With transition-state theory on r2SCAN+rVV10 (no better than guessing on published processes), we obtain for the initial uptake of Mo(CO)6 with no inhibitor on bare Mo(110) against amorphous HfO2 having 6.7 F·nm⁻² (precursor partial pressure 10 Pa) (remark: this method missed its lab check on sticking probabilities; first steps on ideal surfaces, not a film's selectivity; one patch of a glass that a learned potential made; the slab has a lower form; this approach missed its lab check on selectivity; uptake on Mo(110) may be too high) a log10 of the uptake rate on Mo(110) over that on fluorinated HfO2 (150 °C) of 10.7, a log10 of the uptake rate on Mo(110) over that on fluorinated HfO2 (250 °C) of 9.6 and a log10 of the uptake rate on Mo(110) over that on fluorinated HfO2 (350 °C) of 8.8.